At the DFT-PBEsol level, the band of the Si-O stretch of O bonded to Hf and Si (mixed with the Hf-O stretch of O bonded to Hf and Si; one mode per cell) at the reacting site before the step O-HfCl3* + glycol → O-HfCl2(OCH2CH2OH)* + HCl (earlier: HfCl4 binds at O-H and loses Cl as HCl) on hydroxylated α-cristobalite SiO₂(101) (single silanols, 4.9 OH/nm²) (1.6 nm² surface cell) (remark: not checked against measurements) shows a surface-normal component of the infrared intensity per cell of 390 km/mol.